Calculated properties

| formula | space group | case | functional | calculated band gap E$_{g}$ [eV] |
|---|---|---|---|---|
| In2Al3P5 | R3m | - | r2SCANh+SOC | 2.06 |
| PbZn$_{2}$CdSe$_{2}$Te$_{2}$ | Cm | - | PBEsol | 0.92 |
| Ba$_{2}$PdAuP$_{2}$ | P$\bar{6}$m2 | at p = 6 GPa | HSE06 | 0.00 |
| TiInSn | Cmcm | - | PBEsol+DMFT | 0.00 |